First-principles data

Within r²SCAN, ScCoPdSn (space group F-43m, No. 216) is found to have a V/N of 17 Å³/atom. Within r²SCAN+rVV10, La6PtTe5 (space group C2/m, No. 12) is found to have a g(EF) of 0.47 per eV per atom. Within r²SCAN, Sc4Cu2AuAl (space group R-3m, No. 166) (remark: metallic, and in good metals electrons carry most of the heat) is found to have a B/G ratio of 2.39, a vl of 4.97 km/s, a transverse elastic wave velocity vt of 2.58 km/s, an average speed of sound of 2.88 km/s, a Debye temperature of 326 K and a minimum phonon thermal conductivity of 0.81 W/m-K. Al2GeTe (space group I-42d, No. 122) was studied in r²SCAN+rVV10, where its B0 equals 57 GPa. Within r²SCAN+rVV10, C5H11Cl3GaN (space group P-1, No. 2) is found to have a principal EFG component Vzz at the N site of -4.15 ×10²¹ V/m², an asymmetry parameter of the electric field gradient at N of 0.23, an absolute value of eQV_zz/h at the nitrogen nucleus of 2.05 MHz, a position of the highest-frequency peak in the nitrogen NQR spectrum of 1.66 MHz, a principal EFG component Vzz at the Ga site of 1.24 ×10²¹ V/m² and an asymmetry parameter of the electric field gradient at Ga of 0.54. Within r²SCAN, Sr2Pd6Ge3 (space group P-62m) is found to have an absorptive part of the interband relative permittivity at 0.5 eV of 69, an absorptive part of the interband relative permittivity at 0.75 eV of 48, an absorptive part of the interband relative permittivity at 1 eV of 27, an absorptive part of the interband relative permittivity at 1.25 eV of 18, an absorptive part of the interband relative permittivity at 1.5 eV of 16 and an absorptive part of the interband relative permittivity at 2 eV of 17. Within r²SCAN, Hf6Al6N (space group Fd-3m) is found to have an occupation n_5d per Hf atom of 3.0, a mean energy of the filled hafnium 5d states measured from the Fermi level of -1.90 eV, an occupation n_3p per Al atom of 2.3, a mean energy of the filled aluminum 3p states measured from the Fermi level of -3.52 eV, an occupation n_2p per N atom of 4.1 and a mean energy of the filled nitrogen 2p states measured from the Fermi level of -4.65 eV. La5Mg4Zn4 (space group I4/m, No. 87) was studied in r²SCAN, where its B0 equals 42 GPa. C16H6CoN10 (space group P2_1/c, No. 14) was studied in r²SCAN+rVV10, where its nearest-neighbour C–H distance equals 1.09 Å, its nearest-neighbour C–N distance equals 1.15 Å, its smallest carbon–carbon separation d_min equals 1.38 Å and its nearest-neighbour Co–N distance equals 2.05 Å. Within r²SCAN, Gd3Am2O10 (space group C2/m, No. 12) is found to have an E_f of -3.1 eV per atom. Within r²SCAN+rVV10, Ca(SCN)2·4H2O (space group P3_221, No. 154) is found to have a principal EFG component Vzz at the Ca site of 2.01 ×10²¹ V/m², an asymmetry parameter of the electric field gradient at Ca of 0.11, an absolute value of eQV_zz/h at the calcium nucleus of 1.99 MHz, a position of the highest-frequency peak in the calcium NQR spectrum of 0.425 MHz, a principal EFG component Vzz at the C site of -3.19 ×10²¹ V/m² and an asymmetry parameter of the electric field gradient at C of 0.06. Within r²SCAN, YCoSn2 (space group P-1) is found to have a size of the spin moment per cobalt atom with spin-orbit interaction included of 1.11 Bohr magnetons. Cr3RuN (space group Pm-3m, No. 221) was studied in r²SCAN, where its nearest-neighbour Cr–N distance equals 1.95 Å and its nearest-neighbour Cr–Ru distance equals 2.75 Å. ThAl (space group Cmcm, No. 63) was studied in r²SCAN, where its maximum spin moment within an atomic sphere equals 0.15 Bohr magnetons. Rb3(O2)F5 (space group Cc, No. 9) was studied in r²SCAN, where its V/N equals 22 Å³/atom. Within r²SCAN, MgTiIr2 (space group Fm-3m, No. 225) is found to have an occupation n_3d per Ti atom of 2.8, a band center ε_3d − E_VBM of occupied Ti states of -3.15 eV, an occupation n_5d per Ir atom of 8.2 and a band center ε_5d − E_VBM of occupied Ir states of -3.41 eV. CmIrH6 (space group R-3m, No. 166) was studied in r²SCAN, where its nearest-neighbour Ir–H distance equals 1.65 Å and its Cm–H nearest-neighbor distance equals 2.50 Å. Within r²SCAN, LaZn2Al3 (space group P6/mmm) is found to have an optical absorption per unit volume of a small spherical particle in water between 400 and 700 nm of 12 μm²/μm³ and an optical absorption per unit volume of a small spherical particle in water between 700 and 1350 nm of 3.8 μm²/μm³. Within HSE06, Tl2Sr(SeO4)2 (space group R-3m, No. 166) is found to have a computed Eg^dir of 5.45 eV, a computed band gap including spin-orbit coupling of 5.04 eV and a computed SOC-corrected minimum direct gap of 5.32 eV. Within r²SCAN+rVV10, C6H9Cl3N2O5Sn (space group P-1, No. 2) is found to have a nearest-neighbour H–O distance of 1.01 Å, a nearest-neighbour N–H distance of 1.01 Å, a nearest-neighbour H–C distance of 1.07 Å, a nearest-neighbour C–O distance of 1.23 Å, a nearest-neighbour N–C distance of 1.34 Å and a nearest-neighbour Sn–O distance of 2.12 Å. Within HSE06, NaTlSiO4 (space group Pnma, No. 62) is found to have a computed band-gap energy of 2.9 eV. YMnRu (space group Imma) was studied in r²SCAN, where its g(EF) equals 0.71 per eV per atom. mullite-type LaMn2O5 was studied in r²SCAN+U, where its hydrostatic pressure coefficient of the energy gap equals 2.6 meV/GPa, its computed dE_g/d ln V equals -0.40 eV, its computed V(∂Eg^dir/∂V) equals -0.44 eV, its slope of ln(magnetic moment) vs. ln(volume) equals 0.33 and its bulk modulus −V(∂P/∂V) equals 155 GPa. RhZr2Te4 (space group C2/m, No. 12) was studied in r²SCAN+rVV10, where its occupation n_4d per Rh atom equals 8.4, its mean energy of the filled rhodium 4d states measured from the Fermi level equals -2.65 eV, its occupation n_4d per Zr atom equals 3.1, its mean energy of the filled zirconium 4d states measured from the Fermi level equals -2.74 eV, its occupation n_5s per Te atom equals 1.7 and its mean energy of the filled tellurium 5s states measured from the Fermi level equals -11.96 eV. HgBe2In2I6 (space group P-1, No. 2) was studied in r²SCAN+rVV10, where its E_f equals -0.5 eV per atom. Within HSE06, ordered BaSr1.5Ca0.5MgSi2O8 (space group P3m1, No. 156) is found to have a computed band-gap energy of 6.6 eV. SmRhBi (space group Pnma, No. 62) was studied in r²SCAN, where its unscreened Drude plasma frequency ħω_p equals 3.45 eV, its minimum unscreened ħω_p over polarizations equals 3.03 eV, its lowest plasmon energy equals 13.62 eV, its solar absorptance at zero transmittance equals 53 %, its visible light transmission (VLT) through a 10 nm film equals 31 % and its width of the energy range where the principal components of Re ε differ in sign equals 0.00 eV. Within r²SCAN, YPt6Zn (space group P4/mmm, No. 123) is found to have an average Y Bader charge of 1.79 e, an average Pt Bader charge of -0.43 e and an average Zn Bader charge of 0.78 e. MoSi (space group P4/nmm, No. 129) was studied in r²SCAN, where its absorptive part of the interband relative permittivity at 0.5 eV equals 46, its absorptive part of the interband relative permittivity at 0.75 eV equals 30, its absorptive part of the interband relative permittivity at 1 eV equals 22, its absorptive part of the interband relative permittivity at 1.25 eV equals 21, its absorptive part of the interband relative permittivity at 1.5 eV equals 27 and its absorptive part of the interband relative permittivity at 2 eV equals 29. La8PSe4S3 (space group R-3m, No. 166) was studied in r²SCAN+rVV10, where its color coordinate L* equals 46, its redness (a*) equals 25, its CIELAB yellow-blue coordinate b* equals -4 and its CIELAB chroma C* equals 26. Within r²SCAN, the 193Ir Mössbauer spectrum of CaIrSi (space group P4/nmm) is found to have an Ir isomer shift δ (vs. Ir metal) of 0.02 mm/s. Within r²SCAN+U shifted to the HSE06 gap, Mn2FeGaO6 (space group P1, No. 1) is found to have a computed onset energy in excess of the band gap Eg of 0.04 eV, an absorption threshold for vertical transitions at α = 10 μm⁻¹ of 2.55 eV, a direct absorption coefficient at 589 nm of 4.0 per μm and an ideal solar cell efficiency for a 0.5 μm thick absorber with direct absorption only of 25.5 %.